Computed values

Calculations on Sn₃CuNi₂ [No. 167] (on the lattice of Sn3CuAg2) with DFT-r2SCAN yield a nearest-neighbor distance averaged over all atoms of 2.709 angstrom and an average Ni-site bond length (8 nearest neighbors) of 2.783 angstrom.
With DFT-HSE06, we obtain for Fr₂TeCl₆ [No. 225] (+2.4% biaxial strain in the (110) plane) a theoretical energy gap of 3.6 eV.
Calculations on Ti8AgAuIn6 [I4/mmm] with DFT-PBEsol yield a theoretical energy gap of 0.0 eV.
Calculations on SnSbTe₃ [No. 148] with HSE06+D3(BJ) (remark: doubtful: it includes the strain energy of another functional's geometry) yield a formation energy of -0.1 eV per atom.
Calculations on Ca₂HgO₂I₂ [No. 12] with DFT-r2SCAN yield an E_onset (α = 10 μm⁻¹) of 3.795 eV, a reflectivity at 589 nm of 15.10 %, an index of refraction at 589 nm of 2.271, an Im(ñ) at 589 nm of 0.000, an index of refraction at 193 nm of 2.511 and an Im(ñ) at 193 nm of 2.007.
Calculations on CrHfF₆ [No. 139] (at 9 GPa) with N12 yield a largest on-site spin moment of 3.647 μ_B.
With PET-OMAD-S (machine-learned potential), we obtain for TiMoRuIr₅ [No. 25] a bulk modulus of 310 GPa.
With HLE17, we obtain for Ga4AlN3As2 [Cm] (on the lattice of In4AlN3As2) (remark: doubtful: a control may not isolate what it is meant to, or may not be quite as described) a mean density of states in a window of roughly ±0.2 eV centred on E_F of 0.085 states/eV per atom.
With DFT-PBEsol, we obtain for LaFe₂Ga [No. 194] (spins alternating (11-20) planes) a magnetization M of 0.0 μB per atom.
Calculations on MoIr₇ [No. 187] with PET-OMat-S (machine-learned potential) yield an atomic volume of 15 A^3/atom.
With SCAN, we obtain for Sc4ZrS [C2/c] (at 2 GPa) a mean density of states in a window of roughly ±0.4 eV centred on E_F of 0.943 states/eV per atom.
Calculations on Mg₂Al₂S₃Te₂ [No. 164] with HSE12 yield a theoretical energy gap of 3.3 eV.
Calculations on Cd5NiO6 [P31m] with TASK yield a mean density of states in a window of roughly ±0.4 eV centred on E_F of 0.212 states/eV per atom, an electron spin polarization in an energy window around E_F of -86.79 % and a largest on-site spin moment of 1.744 μ_B.
Calculations on NaGaSSe [P3m1] with DFT (LDA) yield a theoretical energy gap of 0.0 eV.
With PET-OMat-S (machine-learned potential), we obtain for Sr4Au3Sn [Pmm2] (remark: without LO-TO splitting) a maximum zone-center phonon frequency (no LO-TO splitting) of 139 cm-1.
Calculations on Cr₄CoGaS₈ [No. 216] with MACE-MPA-0 (machine-learned potential) yield a formation energy of -0.6 eV per atom.